DFT results

Calculations on the bcc W(110)/S/bcc W(110) junction with 7 S atoms per nm² (stacking from bottom to top, close-packed rows parallel) with r2SCAN (remark: an idealized interface) yield a net areal charge of the S from Bader (QTAIM) partitioning of -6.8 e/nm².